Calculated properties

crystal & system & theory & remark & result \\
\hline
bare Al(111) & ordered monolayer of the carboxylic acid C12H24O2 (R-COOH → RCOO* + ½ H2, R = undecyl), 4.15 molecules per nm², 2 per cell & rev-vdW-DF2 & this kind of calculation missed its lab check; such changes were mostly too negative; a thicker slab binds a little more weakly & work function shift relative to the uncoated surface -1.45 eV \\
bare (010) facet of the β polymorph of Ga2O3 & ordered monolayer of the thiol C6H6S (R-SH → RS* + H*, R = phenyl, H* on a surface anion), 1.46 × 10¹⁴ molecules/cm², 1 per cell & r²SCAN+rVV10 on rev-vdW-DF2 geometries & this kind of calculation missed its lab check; such changes were mostly too negative & work function change upon coating (vacuum level shift, no band bending) -1.11 eV \\